Formula & Space group & Case & Functional & Density of states within about 0.2 eV of the Fermi level [states/eV per atom] \\
\hline
Ti2CN & R-3m & (11-20) surface, 7.5 Å film & DFT-PBEsol & 0.328 \\